DFT results

[r2SCAN] bixbyite In2O3 [Ia-3, #206], In-site Ga paired with O-site C (Ga(In)–C(O)), charge state +4, C1 symmetry (remark: the defect has a further local mode, which wasn't calculated): average distance between the defect C atom and 2 neighboring O atoms = 1.269 Å, total spin magnetic moment = 0 μ_B